Computed values

Within r²SCAN, an interstitial C atom in ordered Ge0.25Si0.75 (P-4m2) (ordered alloy) (remark: the spin is unsure; a lower state may be missing) is found to have a unpaired electrons (charge +1) of 1, a unpaired electrons (charge 0) of 0.0, a unpaired electrons (charge -1) of 1, a local moment on the C atom (charge +1, in its PAW sphere) of 0.30 μB and a local moment on the C atom (charge -1, in its PAW sphere) of 0.02 μB.
Within r²SCAN, O vacancy decorated with 2 F atoms near the amorphous HfO2/amorphous InGaZn4O7 interface (a-HfO2 side of interface 1, d = 1.0 Å) (remark: one site in one model; the defect moves or rebonds away from this site; a lower structure may be missing; not checked against measurements) is found to have a binding energy (positive if bound) relative to 2 free F atoms (Fermi level at the VBM of amorphous InGaZn4O7) of 5.53 eV, a binding energy (positive if bound) relative to 2 free F atoms (Fermi level at mid-gap of amorphous InGaZn4O7) of 6.85 eV and a binding energy (positive if bound) relative to 2 free F atoms (Fermi level at the CBM of amorphous InGaZn4O7) of 8.17 eV.
Within LDA, HfO2 in the monoclinic P21/c phase (-2% biaxial strain relative to the polar phase's (101) plane, lowest-energy orientation for this phase) (remark: not checked against measurements; the monoclinic phase is strongly distorted) is found to have a shortest edge of the pseudocubic cell of 4.878 Å, a middle edge of the pseudocubic cell of 5.139 Å and a longest edge of the pseudocubic cell of 5.414 Å.
Within transition-state theory on r2SCAN-D4//PBE0-D3(BJ) with Lindemann falloff, the gas-phase reaction Co(EtCp)2 → Co + [CH3][CH2][C]1[CH][CH][CH]([CH]2[CH][CH][CH][C]2[CH2][CH3])[CH]1 (remark: the same calculation in ωB97M-V missed its lab check on main-group rates; the saddle lies below the separated products; a ground state's spin is unsure; a bond opens before this saddle, over an unknown barrier; the products need a change of spin) is found to have a log10 of an upper bound on the rate constant in s⁻¹ (300 °C, in 100 Pa of N2) of -26.2.
the gas-phase reaction W(CO)5(py) → W(CO)4(py) + CO (py: pyridine) was studied in ωB97M(2)//PBE0-D3(BJ) (remark: this method missed its lab check), where its bond dissociation enthalpy at 298 K equals 177.1 kJ/mol.
An O atom (neighbours Ga at 1.78 Å (which has 4 O), Zn at 1.98 Å (4 O), In at 2.08 Å (6 O); 3.25 Å from the defect) at an O vacancy holding one H (charge -1; as H on metal; the missing O was bonded to 2 Ga and 2 Zn; nearest metals Zn at 1.3 Å, Zn at 1.6 Å, Ga at 2.3 Å, In at 2.8 Å and Ga at 3.2 Å) in amorphous InGaZnO4 cooled from the melt at 3 K/ps was studied in HSE06 ΔSCF on r2SCAN geometries (remark: not checked against measurements; a learned potential made the glass; it may ionize in a larger cell; metals trap two of the electrons, and in HSE06 such forms are almost never as stable as charge +1; without the cell's charged background, about 0.2 eV higher per unit of positive charge), where its core-level O 1s binding-energy shift (relative to its element's mean in the defect-free film) equals -0.56 eV.
Within r²SCAN, an O atom (bonded to 2 In and 2 Zn; 2.36 Å from the defect) at interstitial H (charge -1; as H on metal; nearest metals In at 1.8 Å, In at 1.9 Å, Zn at 2.2 Å, Zn at 2.9 Å and Zn at 3.2 Å) in amorphous In-Ga-Zn oxide (In:Ga:Zn = 1:1:2) (remark: such values missed their lab check; a learned potential made the glass; usually not the lowest form at this charge; includes a lasting rearrangement of the glass) is found to have a quadrupole coupling C_Q of ¹⁷O of 2.48 MHz and a field-gradient asymmetry η of 0.79.
the gas-phase dissociation CoCp(CO)(PH3)⁺ → CoCp(PH3)⁺ + CO was studied in ωB97M-V//ωB97X-D3(BJ) (remark: not checked against measurements; the double hybrid and the other functionals disagree), where its dissociation energy at 0 K equals 1.21 eV.
A gain peak (mostly the symmetric Si-H stretch of SiH3 bonded to Ge) in the infrared difference spectrum (after less before, reacting groups only, field normal to the surface, 20 cm-1 line width) of the step Si2H6(g) → SiH3* + SiH3* (at the two atoms of one dimer (bare Si and bare Ge)) on Si (001) (2×1 phase, H-capped elsewhere) (cell covering 2.4 square nanometres) was studied in r2SCAN+rVV10 (remark: the product may have lower forms), where its harmonic wavenumber equals 2202 cm-1.
Within a collision-limit estimate on CCSD(T)//PBE0-D3(BJ), the gas-phase reaction SnCl3 → SnCl2 + Cl (remark: not checked against measurements) is found to have a log10 of an upper bound on the high-pressure rate constant in s⁻¹ (200 °C) of -1.9, a log10 of an upper bound on the high-pressure rate constant in s⁻¹ (300 °C) of 1.3 and a log10 of an upper bound on the high-pressure rate constant in s⁻¹ (400 °C) of 3.5.
a two-atom system of uncharged Cd and Sb in free space (lowest state found, referenced to the free atoms) was studied in scalar-relativistic r2SCAN (remark: not checked against measurements), where its interaction energy (1.4 Å apart) equals 49.27 eV, its interaction energy (1.5 Å apart) equals 32.29 eV, its interaction energy (1.6 Å apart) equals 21.25 eV, its interaction energy (1.8 Å apart) equals 9.124 eV, its interaction energy (2 Å apart) equals 3.720 eV and its interaction energy (2.2 Å apart) equals 1.352 eV.
Within PBEsol + a Boltzmann size-effect model, Cu3Au-type PdCu3 (Fuchs–Sondheimer p = 0, no grain-boundary scattering, averaged over orientations) (remark: not checked against measurements; its bulk resistivity comes from a calculation that missed its lab check) is found to have a thin-film resistivity at 295 K (5 nm thick) of 9.65 μΩ cm, a thin-film resistivity at 295 K (10 nm thick) of 6.44 μΩ cm, a thin-film resistivity at 295 K (20 nm thick) of 4.63 μΩ cm and a thin-film resistivity at 295 K (50 nm thick) of 3.42 μΩ cm.
Within rev-vdW-DF2, AlH(N(CH3)3) adsorbed on W(110) is found to have a net Bader charge on the adsorbate of 0.64 e, a work function change on adsorption (one adsorbate per 1.14 nm²) of -1.96 eV and a highest harmonic wavenumber of the adsorbate of 3043 cm-1.
Within ωB97M-V//r2SCAN+rVV10 with a CCSD(T) cluster correction, the reaction N-H* + SiH3(NiPr2) → N-SiH3* + HNiPr2 (first ligand exchange) on (0001) surface of β-Si3N4 covered by 6.0 NH2 and 6.0 NH per nm² (cell cross-section 1.50 nm² parallel to the surface) (remark: r2SCAN+rVV10 missed its lab check on barriers) is found to have an activation barrier (from the adsorbed state) of 1.53 eV, a transition-state energy (relative to the separated reactants) of 0.93 eV, a reverse barrier (from the adsorbed products) of 1.69 eV and an overall barrier (largest rise from any state to a later one, desorption included) of 1.53 eV.
Within r2SCAN-D4//PBE0-D3(BJ), the gas-phase reaction RuCp(SiH3)(CO)2 → RuCp(CO)2 + SiH3 (remark: not checked against measurements) is found to have a bond dissociation enthalpy at 298 K of 290.4 kJ/mol.
threefold-coordinated Si atom bonded to two Si and one O, close to the interface of HfO2/SiO2 on Si(001) (0.5 Å into the Si from interface 4, the lower (001) face of Si against SiO2, total charge 0, reaction: Si-H → bare Si + H on a nearby anion) was studied in RPBE (remark: one path at one site in one model; no saddle lies above both ends; the same calculation in HSE06 missed its lab check), where its forward barrier equals 2.34 eV.
an N dangling bond (backed by three Ga) with added H near the interface of Al2O3 on GaN(0001) (1.3 Å from the Al2O3/N-face GaN(000-1) interface (interface 2), on the GaN side) was studied in HSE (remark: one site in one model), where its net spin moment (charge state 0) equals 0.00 μB.
A complex of a missing Si atom and a P-for-Ge substitution in zinc-blende Si0.5Ge0.5 (F-43m) (an ordered alloy, charge -2, spin 1/2, about Cs symmetry, nucleus: Si with 4 Ge at 2.40 to 2.42 Å, 6.32 Å from the atom with the most spin, mean of 2 alike) was studied in DD-PBE0 on HSE06 geometries (remark: the isotropic part lacks core polarization), where its isotropic ²⁹Si hyperfine coupling a equals -11.4 MHz and its axial ²⁹Si hyperfine coupling b (A∥ = a + 2b) equals -2.34 MHz.
the hcp Re(0001) / bcc Mo(110) junction (listed from the bottom up, matched at 15:14 surface cells, strained by up to 0.7%, each crystal's close-packed rows turned from the last one's by 11°) was studied in LAK + Landauer transport (remark: the same calculation in r2SCAN missed its lab check; an idealized interface), where its specific resistance equals 0.877 fΩ m², its mean electron reflection probability (incident from the lower Re) equals 59.1 %, its mean electron reflection probability (incident from the upper Mo) equals 46.0 % and its Landauer conductance per area equals 0.5995 ×10¹⁵ S/m².
An interstitial Fe atom in 4H-SiC (P63mc) (4H polytype, charge +1, spin 3/2, about C3v symmetry, nucleus: C with 4 Si at 1.86 to 2.01 Å and 1 Fe at 2.09 Å, 2.09 Å from the atom with the most spin, mean of 3 alike) was studied in DD-PBE0 on HSE06 geometries, where its isotropic ¹³C hyperfine coupling a equals 4.68 MHz, its axial ¹³C hyperfine coupling b (A∥ = a + 2b) equals 1.40 MHz and its net spin on the atom (in its Voronoi cell) equals 0.044 electrons.
The reaction P-O + NH3 → P-NH2 + H-O of one molecule with one P-O bond in phosphosilicate glass with one P to eight Si (modelled as Si32P4O74) (at one 1.56 Å bond picked as typical, with the attacked P bonded to 4 O, and the leaving O to 1 P and 1 Si at an angle of 143° to the bond) was studied in r2SCAN on r2SCAN+rVV10 geometries (remark: barely checked against measurements; the glass is a bond-switching model; other bonds change too; probably about 0.2 eV too low, to judge by coupled cluster on molecules; the highest of 2 saddles; the H passes by way of another atom; includes the molecule's move from another atom, where it may react more easily; a higher saddle may lie on the way), where its activation barrier (from the molecule's lowest state beside the bond) equals 2.09 eV.
monoclinic (P21/c) ZrO2 with Sc on 6.25% of the cation sites and Nb on 6.25% of the cation sites (stress-free, one quasi-random Zr28Sc2Nb2O64 cell) was studied in HSE (remark: not checked against measurements), where its calculated band gap (counting any defect levels) equals 4.7 eV.
The reaction HCl(g) → Cl(surface) + 1/2 H2(g) on ruthenium (0001) surface, bare before adsorption, with 15.9 × 10¹⁴ Cl atoms/cm² adsorbed (simulation cell with a 0.76 nm² cross-section parallel to the surface) was studied in rev-vdW-DF2//r2SCAN+rVV10 (remark: r2SCAN+rVV10 missed its lab check; a rebuilt layer, which a real surface needn't reach), where its mean reaction energy (from zero up to this coverage) equals -0.54 eV.
Within LAK + Boltzmann transport with a constant mean free path, SrOs2P2 (I4/mmm) (r²SCAN geometry) (remark: the same calculation in r2SCAN missed its lab check) is found to have an ordinary weak-field Hall coefficient at 295 K (negative if electron-like) (field along a) of 3.40 ×10⁻¹⁰ m³/C, an ordinary weak-field Hall coefficient at 295 K (negative if electron-like) (field along c) of -1.15 ×10⁻¹⁰ m³/C and an ordinary weak-field Hall coefficient at 295 K (negative if electron-like) (averaged over directions) of 1.88 ×10⁻¹⁰ m³/C.
Within r²SCAN, V_N near the Si3N4/Si(001) interface (site in the amorphous Si3N4 film, 2.4 Å off interface 1, CN = 3 (Si)) (remark: one site in one model; one charge is only metastable; the same calculation in HSE06 missed its lab check) is found to have a transition level above valence band of Si (0/-1) of -0.13 eV.
the gas-phase dissociative electron attachment e⁻ + MeNHNH2 → CH3NHNH + H⁻ (parent molecule: methylhydrazine) was studied in PBE0-D3(BJ)//ωB97X-D3(BJ) (remark: not checked against measurements), where its thermochemical threshold energy at 0 K equals 2.65 eV.
An O atom (neighbours Ga at 2.06 Å (which has 4 O), In at 2.09 Å (4 O), In at 2.20 Å (6 O), In at 2.63 Å (6 O); 2.82 Å from the defect) at an O vacancy (charge +1; the missing O was bonded to 3 In and 1 Ga; nearest metals Ga at 1.7 Å, In at 1.9 Å, In at 2.4 Å, In at 3.2 Å and Ga at 3.4 Å) in amorphous In-Ga oxide (In:Ga = 3:1) was studied in HSE06 on r2SCAN geometries (remark: not checked against measurements; a learned potential made the glass; it may ionize in a larger cell; this form is never the stable one in HSE06), where its isotropic ¹⁷O hyperfine coupling equals -133 MHz, its principal ¹⁷O hyperfine value (smallest in size) equals -120 MHz, its principal ¹⁷O hyperfine value (middle in size) equals -120 MHz and its principal ¹⁷O hyperfine value (largest in size) equals -159 MHz.
interstitial O in the Ir(111) subsurface (5.2 O/nm² adlayer (3 per cell), weakest-bound atom placed in its most stable position 2.15 to 4.3 Å beneath the surface, all others adsorbed) was studied in BEEF-vdW on rescaled rev-vdW-DF2 geometries (remark: the same calculation in rev-vdW-DF2 missed its lab check on pure metals), where its energy relative to O on the surface equals 3.72 eV.
Within PBE0-D3(BJ), the gas-phase reaction Sc(MeCp)3 → Sc(MeCp)2 + MeCp (remark: not checked against measurements) is found to have a bond dissociation enthalpy at 298 K of 281.4 kJ/mol and a reaction entropy at 298 K and 1 bar of 220 J/(mol K).
Within ωB97X-D3(BJ), gaseous WH2(SiH3)Cp (remark: a ground state's spin is unsure) is found to have a dipole moment of 4.64 D.
Within PBE0-D3(BJ)//ωB97X-D3(BJ), the gas-phase dissociative electron attachment e⁻ + Ti(tBu)Cl3 → Ti(tBu)Cl2⁻ (rearranged) + Cl (remark: not checked against measurements) is found to have a thermochemical threshold energy at 0 K of 2.81 eV.
Within rev-vdW-DF2, CH3CHOH* on Cl-precovered Rh(111), 6.0 Cl nm⁻² (1.01 nm² of surface per periodic cell) (remark: this method missed its lab check on clean surfaces) is found to have a formation energy (against CH4(g), H2O(g) and H2(g)) of 1.42 eV and a change in adsorption energy from the clean surface (positive if weaker) of 0.13 eV.